Computed values

Crystal, Symmetry, Method, Remark, Result, observed
ordered GeS1.75Se0.25, R3m, PBE, -, elastic constant C44 27.22 GPa; Poisson's ratio (Hill average) 0.243; longitudinal speed of sound in a polycrystal 4.747 km/s; transverse speed of sound in a polycrystal 2.765 km/s; elastic Debye temperature 332.9 K, -
ordered NbMoGe0.5Si3.5, P4mm, PET-MAD-S 1.6 (machine-learned potential), -, elastic constant C44 189.7 GPa; Poisson's ratio (Hill average) 0.140; longitudinal speed of sound in a polycrystal 7.761 km/s; transverse speed of sound in a polycrystal 5.022 km/s; elastic Debye temperature 679.6 K, -
Pb2HgB2O6, R-3m, MACE-MPA-0 (machine-learned potential), -, elastic constant C44 6.17 GPa; Poisson's ratio (Hill average) 0.450; longitudinal speed of sound in a polycrystal 3.576 km/s; transverse speed of sound in a polycrystal 1.083 km/s; elastic Debye temperature 152.2 K, -
ordered HgS0.5Se0.5, P3m1, PBEsol, -, elastic constant C44 12.11 GPa; Poisson's ratio (Hill average) 0.378; longitudinal speed of sound in a polycrystal 3.081 km/s; transverse speed of sound in a polycrystal 1.365 km/s; elastic Debye temperature 152.4 K, -
AlGaSe3, R32, PBEsol, -, elastic constant C44 23.78 GPa; Poisson's ratio (Hill average) 0.322; longitudinal speed of sound in a polycrystal 4.685 km/s; transverse speed of sound in a polycrystal 2.402 km/s; elastic Debye temperature 291.1 K, -
hafnium titanium niobium nitride Hf2Ti2NbN5, R3m, PET-OMat-S (machine-learned potential), -, elastic constant C44 173.9 GPa; Poisson's ratio (Hill average) 0.277; longitudinal speed of sound in a polycrystal 6.890 km/s; transverse speed of sound in a polycrystal 3.824 km/s; elastic Debye temperature 575.0 K, -
PbGaGeH, P3m1, MACE-MPA-0 (machine-learned potential), doubtful: it relaxed to a cell whose proportions differ from the given one's by over 8%, elastic constant C44 16.57 GPa; Poisson's ratio (Hill average) 0.316; longitudinal speed of sound in a polycrystal 2.368 km/s; transverse speed of sound in a polycrystal 1.228 km/s; elastic Debye temperature 150.1 K, -
intermetallic CaHfCd2Sn4, P4/mmm, PET-OMAD-S (machine-learned potential), -, elastic constant C44 29.46 GPa, -
magnesium metagermanate ilmenite, -, SevenNet-0 (machine-learned potential), -, elastic constant C44 69.45 GPa; Poisson's ratio (Hill average) 0.287; longitudinal speed of sound in a polycrystal 7.673 km/s; transverse speed of sound in a polycrystal 4.194 km/s; elastic Debye temperature 644.0 K, "longitudinal speed of sound 7.97 km/s (ilmenite structure, polycrystal), transverse speed of sound 4.21 km/s (ilmenite structure, polycrystal)"
NbMoNi6, P-6m2, MACE-MPA-0 (machine-learned potential), -, elastic constant C44 79.66 GPa; Poisson's ratio (Hill average) 0.319; longitudinal speed of sound in a polycrystal 6.040 km/s; transverse speed of sound in a polycrystal 3.116 km/s; elastic Debye temperature 451.5 K, -
thallium bismuth ditelluride, R-3m, SevenNet-0 (machine-learned potential), -, elastic constant C44 17.21 GPa; Poisson's ratio (Hill average) 0.296; longitudinal speed of sound in a polycrystal 2.352 km/s; transverse speed of sound in a polycrystal 1.265 km/s; elastic Debye temperature 127.0 K, -
tungsten ruthenium nitride WRu3N4, P-3m1, PET-MAD-S 1.6 (machine-learned potential), -, elastic constant C44 47.71 GPa; Poisson's ratio (Hill average) 0.361; longitudinal speed of sound in a polycrystal 5.159 km/s; transverse speed of sound in a polycrystal 2.406 km/s; elastic Debye temperature 371.6 K, -
ordered Hg0.25Cd0.5Zn0.25O, P3m1, MACE-MPA-0 (machine-learned potential), -, elastic constant C44 12.79 GPa, -
rock-salt titanium mononitride, -, PBE, -, elastic constant C44 166.9 GPa; Poisson's ratio (Hill average) 0.225; longitudinal speed of sound in a polycrystal 9.938 km/s; transverse speed of sound in a polycrystal 5.923 km/s; elastic Debye temperature 918.9 K, "C44 170 GPa (cubic), Poisson's ratio 0.222 (ceramic, hot isostatically pressed at 180 MPa, about 99.3% dense, vibrating discs), longitudinal speed of sound 9.4 km/s (Brillouin scattering), transverse speed of sound 5.72 km/s (Brillouin scattering), Debye temperature 636 K (rock-salt (B1))"
hafnium titanium molybdenum nitride HfTi2MoN4, P3m1, PET-MAD-S 1.6 (machine-learned potential), -, elastic constant C44 152.9 GPa, -
ordered InGa0.5Al0.5O3, R3, MACE-MPA-0 (machine-learned potential), -, elastic constant C44 73.60 GPa; Poisson's ratio (Hill average) 0.307; longitudinal speed of sound in a polycrystal 6.752 km/s; transverse speed of sound in a polycrystal 3.560 km/s; elastic Debye temperature 529.9 K, -